compound, space group, theory, me* [mₑ]
Cs2TlInBr4, P2/m, r²SCAN, 0.48